Computed values

We ran r2SCAN on selenium-site chlorine (next to 1 In and 3 Sn) in rhombohedral In3Sn3Se8 in #166 (1-in-16 replacement) and found that its cell parameter a is 8.064 Å, its c-axis length is 21.49 Å, its avg. dopant–NN distance (4 neighbors) is 3.091 Å and its relative change in volume per atom is -0.182 %. We ran r2SCAN on the (010) facet of orthorhombic Sr5Ca in #59 (slab thickness = 12.5 Å) and found that its ⟨dNN⟩ is 4.084 Å, its film thickness (nucleus to nucleus) is 10.32 Å and its minimum atomic pair distance r_min is 4.050 Å. We ran HSE03+SOC on the (010) facet of monoclinic CsRbIn2O2 in #8 (slab thickness = 5.3 Å) (remark: doubtful: the cells may differ in a second way, such as a distortion that only some of them made, so their differences needn't come from the stated change) and found that its electron affinity (EA) is 1.99 eV. We ran PBEsol on a neutral cobalt-site vacancy (4-fold site) in hexagonal MgCo6SbAs3 in #187 (33-atom cell, μi = μi(pure element)) and found that its defect formation enthalpy ΔHf is 0.09 eV. When tetragonal CsCaHF2 in #123 is calculated with HISS, the bulk modulus K is 41 GPa. When the (010) facet of orthorhombic ScAsTe in #62 (slab thickness = 7.8 Å) is calculated with HISS, the ionization potential (IP) is 5.17 eV. We ran HSE06 on the (110) surface of RhPdGa in I4mm (12.3 Å film) and found that its E_vac − EF is 4.93 eV. We ran AM05 on orthorhombic Ti3Ta2NbGe4 in #38 and found that its theoretical band gap Eg is 0.00 eV. When the (110) facet of orthorhombic Mo2C in #60 (slab thickness = 3.7 Å) is calculated with SevenNet-l3i5 (machine-learned potential), the surface energy per unit area is 2.83 J/m^2. We ran HSE06 on trigonal ScBN2 in #156 and found that its theoretical band gap Eg is 3.13 eV. When the (100) facet of tetragonal RbK2NbO4 in #121 (slab thickness = 8.9 Å) is calculated with HSE06, the ionization potential (IP) is 6.13 eV. When Pb substituting for W in WP2 in Cmc21 (1 in 12) is calculated with r2SCAN, the cell parameter a is 3.243 Å, the lattice parameter b is 11.27 Å, the c-axis length is 5.029 Å, the avg. dopant–NN distance (7 neighbors) is 2.741 Å and the relative change in volume per atom is 3.545 %. When a neutral nitrogen interstitial defect in hexagonal ZrTiCSe in #187 (32-atom cell, μi = μi(pure element)) is calculated with rSCAN (remark: doubtful: it includes the strain energy of another functional's geometry), the defect formation enthalpy ΔHf is 1.49 eV. We ran HISS on the (001) facet of orthorhombic WHg2TlF6 in #71 (slab thickness = 9.7 Å) and found that its mean density of states in a window of roughly ±0.2 eV centred on EF is 0.551 states/eV per atom. When a neutral hydrogen-site vacancy in a sheet of LiH2N (48 atoms/cell) is calculated with HSEsol (remark: doubtful), the theoretical maximum gap around the Fermi energy is 2.453 eV. When triclinic La3Al2I2 in #2 is calculated with OFR2, the mean density of states in a window of roughly ±0.4 eV centred on EF is 0.665 states/eV per atom. We ran r²SCAN+SOC on the (100) surface of NbPt4Pd2 in C2/m (8.7 Å film) and found that its surface energy per unit area is 2.06 J/m^2. When orthorhombic MnFe5PtCo in #38 is calculated with PET-OMat-S (machine-learned potential), the cell volume per atom is 12.4 Å³/atom. When cubic TiPtCu4 in #216 is calculated with HISS, the mean density of states in a window of roughly ±0.4 eV centred on EF is 0.305 states/eV per atom. We ran PBEsol on the (11-20) surface of WMo3Ru4 in P-6m2 (4.1 Å film) and found that its surface energy per unit area is 3.04 J/m^2. When Ge substituting for Si (9-fold site) in Nb5Si3 in Fmmm (1 in 12) is calculated with HSE06, the mean density of states in a window of roughly ±0.4 eV centred on EF is 0.324 states/eV per atom. We ran r2SCAN on the (11-20) facet of hexagonal Zr4GeC2As in #187 (slab thickness = 8.4 Å) and found that its mean density of states in a window of roughly ±0.2 eV centred on EF is 0.360 states/eV per atom. We ran PET-OMat-S (machine-learned potential) on a neutral Ti-on-Ru antisite (next to 4 Al, 1 Nb and 3 Ti) in Ti2NbRu6Al3 in C2/m (24-atom cell, from the pure elements) and found that its defect formation enthalpy ΔHf is 0.92 eV. When tin-site bismuth (6-fold site) in orthorhombic SrSn2Te3 in #26 (1-in-8 replacement) is calculated with PBEsol (remark: doubtful: the moment doesn't fit the electron count, so bands are partly filled on this k-mesh), the total spin moment per cell is 0.538 Bohr magnetons and the largest local magnetic moment (spin contribution) is 0.096 Bohr magnetons.